First-principles data

Formula  Space group  Method  Compression modulus [GPa]
CaPdSb  #62  r2SCAN+rVV10  80